the In–P bond-breaking step in the wet etching of InP (modeled by the In(OH)2(H2O)-PH2 cluster) by CH3COOH(aq) (3 further explicit waters, etchant at 1 mol/L, an alternative to the lowest path found, a path on which the metal first binds the new group) was studied in r2SCAN-D4/SMD//B3LYP-D4 (remark: this method missed its lab check; the metal has fewer neighbors than in many solids, so may react far more easily than its film; the metal may hold too few waters; ωB97M-V's barriers on metals are below measured ones), where its Gibbs free energy barrier at 25 °C (largest rise from the reactants or any preceding minimum) equals 91.0 kJ/mol.

Within ωB97M-V/SMD//B3LYP-D4, the aqueous cleavage of the Si-O bond of Si((CH2)3NH2)(OH)2-OSiH3 (a cluster model of a low-k film or a silane's monolayer) by water (3 further explicit waters, in pure water, an alternative to the lowest path found, associative path) (remark: this method missed its lab check) is found to have a Gibbs free energy barrier at 25 °C (largest rise from the reactants or any preceding minimum) of 67.9 kJ/mol.

acid hydrolysis of the Si–N bond of Si(NH2)2-NH in the Si(NH2)2NH(SiH2NH)2 ring (silicon nitride cluster model) with H3O⁺ in aqueous solution (3 further explicit waters, etchant at 1 mol/L, associative path) was studied in ωB97M-V/SMD//B3LYP-D4 (remark: this method missed its lab check; probably overstates the barrier, as another protonated group would leave first; another path, with a much lower barrier, may be taken instead; ωB97M-V's Si-N barriers are far below those from measured etch rates), where its Gibbs free energy barrier at 25 °C (largest rise from the reactants or any preceding minimum) equals 68.9 kJ/mol and its base-10 logarithm of the per-bond Eyring rate in s⁻¹ at 25 °C and an etchant concentration of 1 mol L⁻¹ equals 0.7.

the cleavage of the Ta–O bond by H3PO4 in water for the TaO(OH)2-OTaO(OH)2 cluster model of Ta2O5 (3 further explicit waters, etchant at 1 mol/L, a path on which the metal first binds the new group) was studied in r2SCAN-D4/SMD//B3LYP-D4 (remark: this method missed its lab check; the metal has fewer neighbors than in many solids, so may react far more easily than its film; the metal may hold too few waters; ωB97M-V's barriers on metals are below measured ones; forms with a further bridge, which can be much lower, were left out), where its largest free energy barrier at 25 °C measured from the reactants or any preceding on- or off-pathway minimum equals 57.3 kJ/mol and its base-10 logarithm of the per-bond Eyring rate in s⁻¹ at 25 °C and an etchant concentration of 1 mol L⁻¹ equals 2.8.

Si-H cleavage by OH⁻(aq) in Si(OH)F2-H (3 further explicit waters, etchant at 1 mol/L, associative path) was studied in LC-ωPBE-D3(BJ)/SMD//B3LYP-D4 (remark: this method missed its lab check), where its Gibbs free energy barrier at 25 °C (largest rise from the reactants or any preceding minimum) equals 75.2 kJ/mol and its base-10 logarithm of the per-bond Eyring rate in s⁻¹ at 25 °C and an etchant concentration of 1 mol L⁻¹ equals -0.4.

the aqueous cleavage of the Si-O bond of SiF3-OB(OH)3⁻ (a cluster model of borosilicate glass) by F⁻ (3 further explicit waters, etchant at 1 mol/L, an alternative to the lowest path found, associative path) was studied in ωB97M-V/SMD//B3LYP-D4 (remark: this method missed its lab check; continuum solvation is poor at so high a charge), where its Gibbs free energy barrier at 25 °C (largest rise from the reactants or any preceding minimum) equals 52.5 kJ/mol.

Within ωB97M-V/SMD//B3LYP-D4, Si–C bond cleavage by H3PO4 in the low-k organosilicate cluster model Si(OSiH3)3-CH3 in aqueous solution (3 further explicit waters, etchant at 1 mol/L, direct path with no adduct) (remark: this method missed its lab check) is found to have a Gibbs free energy barrier at 25 °C (largest rise from the reactants or any preceding minimum) of 194.0 kJ/mol, a base-10 logarithm of the per-bond Eyring rate in s⁻¹ at 25 °C and an etchant concentration of 1 mol L⁻¹ of -21.2 and a log_10 of the per-bond second-order Eyring rate constant (M⁻¹ s⁻¹) at 25 °C in the dilute limit of -21.2.

the aqueous cleavage of the B-O bond of B(OH)F-OSi(OH)3 (a cluster model of borosilicate glass) by HF with H3O⁺ (3 further explicit waters, etchant at 1 mol/L, its parts already together, associative path) was studied in ωB97M-V/SMD//B3LYP-D4 (remark: this method missed its lab check; rough, as its top isn't a saddle), where its largest free energy barrier at 25 °C measured from the reactants or any preceding on- or off-pathway minimum equals 44.9 kJ/mol and its log₁₀(k_TST/s⁻¹) per bond (25 °C, [preassociated etchant] = 1 M) equals 4.9.

Within DLPNO-CCSD(T)/CBS//B3LYP-D4 plus ωB97M-V/SMD solvation, the breaking of the Si-N bond by OH⁻(aq) in SiN_x modeled as the cluster SiH(OH)2-NHSiH3 (3 further explicit waters, etchant at 1 mol/L, associative path) (remark: this method missed its lab check; ωB97M-V's Si-N barriers are far below those from measured etch rates) is found to have a Gibbs free energy barrier at 25 °C (largest rise from the reactants or any preceding minimum) of 52.8 kJ/mol and a base-10 logarithm of the per-bond Eyring rate in s⁻¹ at 25 °C and an etchant concentration of 1 mol L⁻¹ of 3.5.

the aqueous cleavage of the Si-O bond of Si(CH3)2(OH)-OH (a cluster model of a low-k organosilicate) by HF2⁻ (3 further explicit waters, etchant at 1 mol/L, associative path) was studied in DLPNO-CCSD(T)/CBS//B3LYP-D4 plus ωB97M-V/SMD solvation (remark: this method missed its lab check), where its Gibbs free energy barrier at 25 °C (largest rise from the reactants or any preceding minimum) equals 65.4 kJ/mol and its base-10 logarithm of the per-bond Eyring rate in s⁻¹ at 25 °C and an etchant concentration of 1 mol L⁻¹ equals 1.3.

the aqueous cleavage of the Ge-Si bond of GeH-Si at a corner of a ten-atom cage cut from silicon and capped with H, as on a (111) face, with Si elsewhere (a cluster model of SiGe) by water (3 further explicit waters, in pure water, an alternative to the lowest path found, direct path with no adduct) was studied in PBE0-D3(BJ)/SMD//B3LYP-D4 (remark: this method missed its lab check; ωB97M-V's barriers for Ge and SiGe are far above those from measured etch rates), where its Gibbs free energy barrier at 25 °C (largest rise from the reactants or any preceding minimum) equals 193.7 kJ/mol.

the cleavage of the Si–O bond by H3PO4 in water for the SiF3-OSi(OH)2F cluster model of SiO2 (3 further explicit waters, etchant at 1 mol/L, an alternative to the lowest path found, associative path) was studied in PBE0-D3(BJ)/SMD//B3LYP-D4 (remark: this method missed its lab check), where its Gibbs free energy barrier at 25 °C (largest rise from the reactants or any preceding minimum) equals 49.1 kJ/mol.

Within PBE0-D3(BJ)/SMD//B3LYP-D4, H3O⁺-assisted cleavage of the Si–O bond by HF in water for the SiF3-OSiF3 cluster model of SiO2 (3 further explicit waters, etchant at 1 mol/L, its parts already together, associative path) (remark: this method missed its lab check; rough, as its top isn't a saddle) is found to have a Gibbs free energy barrier at 25 °C (largest rise from the reactants or any preceding minimum) of 46.1 kJ/mol and a log₁₀(k_TST/s⁻¹) per bond (25 °C, [preassociated etchant] = 1 M) of 4.7.

the breaking of the Si-N bond by H2F3⁻(aq) in SiN_x modeled as the cluster Si(NHSiH3)2(OH)-NHSiH3 (3 further explicit waters, etchant at 1 mol/L, an alternative to the lowest path found, associative path) was studied in LC-ωPBE-D3(BJ)/SMD//B3LYP-D4 (remark: this method missed its lab check; ωB97M-V's Si-N barriers are far below those from measured etch rates), where its Gibbs free energy barrier at 25 °C (largest rise from the reactants or any preceding minimum) equals 45.3 kJ/mol.

the aqueous cleavage of the Si-O bond of Si(CH3)(OH)2-OSiH3 (a cluster model of a low-k organosilicate) by OH⁻ with N(CH3)4⁺ (3 further explicit waters, etchant at 1 mol/L, its parts already together, associative path) was studied in PBE0-D3(BJ)/SMD//B3LYP-D4 (remark: this method missed its lab check), where its Gibbs free energy barrier at 25 °C (largest rise from the reactants or any preceding minimum) equals 65.8 kJ/mol and its log₁₀(k_TST/s⁻¹) per bond (25 °C, [preassociated etchant] = 1 M) equals 1.3.

Within ωB97M-V/SMD//B3LYP-D4, the breaking of the Si-N bond by HF2⁻(aq) in SiN_x modeled as the cluster Si(NH2)(OH)2-NH2 (3 further explicit waters, etchant at 1 mol/L, associative path) (remark: this method missed its lab check; ωB97M-V's Si-N barriers are far below those from measured etch rates) is found to have a Gibbs free energy barrier at 25 °C (largest rise from the reactants or any preceding minimum) of 38.1 kJ/mol, a base-10 logarithm of the per-bond Eyring rate in s⁻¹ at 25 °C and an etchant concentration of 1 mol L⁻¹ of 6.1 and a log_10 of the per-bond second-order Eyring rate constant (M⁻¹ s⁻¹) at 25 °C in the dilute limit of 6.1.

Within LC-ωPBE-D3(BJ)/SMD//B3LYP-D4, the aqueous cleavage of the Si-Si bond of Si(SiH3)(OH)F-SiH3 (a cluster model of silicon) by HF (3 further explicit waters, etchant at 1 mol/L, an alternative to the lowest path found, associative path) (remark: this method missed its lab check) is found to have a Gibbs free energy barrier at 25 °C (largest rise from the reactants or any preceding minimum) of 96.4 kJ/mol.

Within LC-ωPBE-D3(BJ)/SMD//B3LYP-D4, hydrolytic cleavage of the germanium–oxygen bond of the GeO2 model compound Ge(OH)3-OGeH3 by H2O in an aqueous medium (3 further explicit waters, in pure water, associative path) (remark: this method missed its lab check) is found to have a Gibbs free energy barrier at 25 °C (largest rise from the reactants or any preceding minimum) of 67.6 kJ/mol and a log10 of the per-bond transition state theory rate in s⁻¹ at 25 °C in pure H2O of 0.9.

the aqueous cleavage of the Ga-P bond of Ga(OH)2(H2O)-PH2 (a cluster model of GaP) by OH⁻ (3 further explicit waters, etchant at 1 mol/L, hydrolysis) was studied in ωB97M-V/C-PCM//B3LYP-D4 (remark: this method missed its lab check; the metal has fewer neighbors than in many solids, so may react far more easily than its film; the metal may hold too few waters; ωB97M-V's barriers on metals are below measured ones), where its Gibbs free energy barrier at 25 °C (largest rise from the reactants or any preceding minimum) equals 89.1 kJ/mol and its base-10 logarithm of the per-bond Eyring rate in s⁻¹ at 25 °C and an etchant concentration of 1 mol L⁻¹ equals -2.8.

Within r2SCAN-D4/SMD//B3LYP-D4, HF-mediated Si–O bond scission in aqueous Si(OH)3-OSn(OH)3 (a molecular model of tin silicate) (3 further explicit waters, etchant at 1 mol/L, associative path) (remark: this method missed its lab check; the metal has fewer neighbors than in many solids, so may react far more easily than its film; the metal may hold too few waters; forms with a further bridge, which can be much lower, were left out) is found to have a Gibbs free energy barrier at 25 °C (largest rise from the reactants or any preceding minimum) of 62.2 kJ/mol and a base-10 logarithm of the per-bond Eyring rate in s⁻¹ at 25 °C and an etchant concentration of 1 mol L⁻¹ of 1.9.

Within r2SCAN-D4/SMD//B3LYP-D4, the aqueous cleavage of the Si-N bond of SiH(OH)2-NHSiH3 (a cluster model of silicon nitride) by H3PO4 (3 further explicit waters, etchant at 1 mol/L, associative path) (remark: this method missed its lab check; ωB97M-V's Si-N barriers are far below those from measured etch rates) is found to have a Gibbs free energy barrier at 25 °C (largest rise from the reactants or any preceding minimum) of 30.4 kJ/mol and a base-10 logarithm of the per-bond Eyring rate in s⁻¹ at 25 °C and an etchant concentration of 1 mol L⁻¹ of 7.5.

Within r2SCAN-D4/SMD//B3LYP-D4, the cleavage of the Ge–Te bond by H3PO4 in water for the GeH2(OH)-TeGeH3 cluster model of GeTe (3 further explicit waters, etchant at 1 mol/L, direct path with no adduct) (remark: this method missed its lab check; the vibrations don't confirm a saddle) is found to have a Gibbs free energy barrier at 25 °C (largest rise from the reactants or any preceding minimum) of 68.9 kJ/mol and a base-10 logarithm of the per-bond Eyring rate in s⁻¹ at 25 °C and an etchant concentration of 1 mol L⁻¹ of 0.7.

Within DLPNO-CCSD(T)/CBS//B3LYP-D4 plus ωB97M-V/SMD solvation, the aqueous cleavage of the Si-H bond of Si(SiH3)3-H (a cluster model of silicon) by acid hydrolysis with H3O⁺ (3 further explicit waters, etchant at 1 mol/L, direct path with no adduct) (remark: this method missed its lab check; probably too high, as the hydronium must stay beside the bond) is found to have a Gibbs free energy barrier at 25 °C (largest rise from the reactants or any preceding minimum) of 150.5 kJ/mol and a base-10 logarithm of the per-bond Eyring rate in s⁻¹ at 25 °C and an etchant concentration of 1 mol L⁻¹ of -13.6.

Within r2SCAN-D4/SMD//B3LYP-D4, the H2PO4⁻-assisted Si–O hydrolysis step in the aqueous etching of SiO2 (modeled by the Si(OH)F2-OSiH3 cluster) (3 further explicit waters, etchant at 1 mol/L, associative path) (remark: this method missed its lab check) is found to have a Gibbs free energy barrier at 25 °C (largest rise from the reactants or any preceding minimum) of 34.3 kJ/mol and a base-10 logarithm of the per-bond Eyring rate in s⁻¹ at 25 °C and an etchant concentration of 1 mol L⁻¹ of 6.8.

Within LC-ωPBE-D3(BJ)/SMD//B3LYP-D4, the aqueous oxidation of the Si-Ge bond of Si(GeH3)(OH)2-GeH3 (a cluster model of SiGe) by H2O2 with F⁻ (3 further explicit waters, etchant at 1 mol/L, its parts already together, multistep oxidation) (remark: this method missed its lab check; ωB97M-V's barriers for Ge and SiGe are far above those from measured etch rates) is found to have a Gibbs free energy barrier at 25 °C (largest rise from the reactants or any preceding minimum) of 91.1 kJ/mol and a log₁₀(k_TST/s⁻¹) per bond (25 °C, [preassociated etchant] = 1 M) of -3.2.

the aqueous oxidation of the Ge-Si bond of Ge(OH)3-SiH3 (a cluster model of SiGe) by HO2⁻ (3 further explicit waters, etchant at 1 mol/L, an alternative to the lowest path found, multistep oxidation) was studied in ωB97M-V/C-PCM//B3LYP-D4 (remark: this method missed its lab check; ωB97M-V's barriers for Ge and SiGe are far above those from measured etch rates), where its Gibbs free energy barrier at 25 °C (largest rise from the reactants or any preceding minimum) equals 83.1 kJ/mol.

Within LC-ωPBE-D3(BJ)/SMD//B3LYP-D4, the aqueous cleavage of the B-N bond of B(OH)2-NHBH2 (a cluster model of boron nitride) by OH⁻ (3 further explicit waters, etchant at 1 mol/L, associative path) (remark: this method missed its lab check) is found to have a Gibbs free energy barrier at 25 °C (largest rise from the reactants or any preceding minimum) of 77.6 kJ/mol and a base-10 logarithm of the per-bond Eyring rate in s⁻¹ at 25 °C and an etchant concentration of 1 mol L⁻¹ of -0.8.

Within LC-ωPBE-D3(BJ)/SMD//B3LYP-D4, Ge-Si bond oxidation in SiGe (modeled as a Ge(OH)2F-SiH3 cluster) by peracetic acid (PAA) in aqueous solution (3 further explicit waters, etchant at 1 mol/L, multistep oxidation) (remark: this method missed its lab check; a lower path may exist; ωB97M-V's barriers for Ge and SiGe are far above those from measured etch rates) is found to have a Gibbs free energy barrier at 25 °C (largest rise from the reactants or any preceding minimum) of 78.1 kJ/mol and a base-10 logarithm of the per-bond Eyring rate in s⁻¹ at 25 °C and an etchant concentration of 1 mol L⁻¹ of -0.9.

the aqueous cleavage of the Si-O bond of Si(OPO(OH)2)(OSiH3)2-OSiH3 (a cluster model of SiO2) by water (helped by H3PO4) (3 further explicit waters, etchant at 1 mol/L, an alternative to the lowest path found, associative path) was studied in ωB97M-V/SMD//B3LYP-D4 (remark: this method missed its lab check), where its Gibbs free energy barrier at 25 °C (largest rise from the reactants or any preceding minimum) equals 46.3 kJ/mol.

the Si–Br bond-breaking reaction of SiH3-Br with HF in water (3 further explicit waters, etchant at 1 mol/L, an alternative to the lowest path found, direct path with no adduct) was studied in DLPNO-CCSD(T)/CBS//B3LYP-D4 plus ωB97M-V/SMD solvation (remark: this method missed its lab check), where its Gibbs free energy barrier at 25 °C (largest rise from the reactants or any preceding minimum) equals 34.8 kJ/mol.

the aqueous-phase reaction in which H2O2 oxidizes the Si-H bond of a Si(GeH3)(OH)2-H cluster used to model SiGe (3 further explicit waters, etchant at 1 mol/L, multistep oxidation) was studied in ωB97M-V/C-PCM//B3LYP-D4 (remark: this method missed its lab check), where its Gibbs free energy barrier at 25 °C (largest rise from the reactants or any preceding minimum) equals 122.5 kJ/mol and its base-10 logarithm of the per-bond Eyring rate in s⁻¹ at 25 °C and an etchant concentration of 1 mol L⁻¹ equals -8.7.

Within PBE0-D3(BJ)/SMD//B3LYP-D4, the aqueous cleavage of the Si-O bond of Si(OSiH3)2F-OSiH3 (a cluster model of SiO2) by HF with H3O⁺ (3 further explicit waters, etchant at 1 mol/L, its parts already together, associative path) (remark: this method missed its lab check) is found to have a Gibbs free energy barrier at 25 °C (largest rise from the reactants or any preceding minimum) of 71.8 kJ/mol and a log₁₀(k_TST/s⁻¹) per bond (25 °C, [preassociated etchant] = 1 M) of 0.2.